crystal & symmetry & theory & result \\
\hline
Zr2V2C3 & C2/m & r2SCAN & C46 12.0 GPa \\
cubic Cu3Ni4ZrO12 & No. 204 & r²SCAN+U & C11 340 GPa; C12 164 GPa; C44 84.8 GPa \\
hexagonal InTi4N2S & No. 187 & r2SCAN & C11 293 GPa; C12 76.2 GPa; C13 106 GPa; C33 305 GPa; C44 116 GPa \\
monoclinic Zr2CuSi & No. 11 & r2SCAN & C46 -11.7 GPa \\
BaV7O9 & P4/mmm & r²SCAN+U & C11 380 GPa; C12 58.4 GPa; C13 81.2 GPa; C33 295 GPa; C44 91.0 GPa; C66 98.1 GPa \\
tetragonal ordered Mg2.5Zn0.5In & No. 139 & r2SCAN & C11 73.2 GPa; C12 34.3 GPa; C13 32.0 GPa; C33 73.0 GPa; C44 18.4 GPa; C66 24.7 GPa \\
rhombohedral Ca3Ni2Pd7 & No. 166 & r2SCAN & C11 173 GPa; C12 81.7 GPa; C13 74.7 GPa; C33 191 GPa; C44 37.9 GPa; C14 12.4 GPa \\
MgIr2Si2 & P4/nmm & r2SCAN & C11 233 GPa; C12 156 GPa; C13 141 GPa; C33 300 GPa; C44 43.4 GPa; C66 98.1 GPa \\
monoclinic V4W3Mo4 & No. 12 & r2SCAN & C44 114 GPa; C55 120 GPa; C66 104 GPa; C15 23.2 GPa; C25 -29.2 GPa; C35 5.8 GPa \\
triclinic V3W3Mo & No. 2 & r2SCAN & C45 -4.5 GPa; C46 18.3 GPa; C56 1.5 GPa \\
YZrAg & Cmcm & r2SCAN & C44 24.5 GPa; C55 35.3 GPa; C66 42.7 GPa \\
C6H3KN2O4 & Cc & r²SCAN+rVV10 & C46 1.9 GPa \\
trigonal ZnS2O6Cl2 & No. 147 & r²SCAN+rVV10 & C15 0.5 GPa \\
orthorhombic RbAlF4 & No. 59 & r2SCAN & C11 128 GPa; C12 1.4 GPa; C13 24.6 GPa; C22 131 GPa; C23 27.4 GPa; C33 88.4 GPa \\
orthorhombic YbAuIn2 & No. 63 & r2SCAN & C44 41.7 GPa; C55 55.9 GPa; C66 26.5 GPa \\
monoclinic Y4GaSeS2 & No. 10 & r2SCAN & C11 139 GPa; C12 47.3 GPa; C13 47.9 GPa; C22 126 GPa; C23 63.8 GPa; C33 129 GPa \\